{"compound": "monoclinic zirconium(IV) oxide", "space_group": "No. 14", "system": "Li_Zr, defect charge -1, C1 point symmetry", "method": "r²SCAN", "average Li–O bond length over 2 bonds to the defect Li [angstrom]": 1.991, "oxygen–oxygen bond distance in the defect centre [angstrom]": 1.480, "total spin magnetic moment [μB]": 0}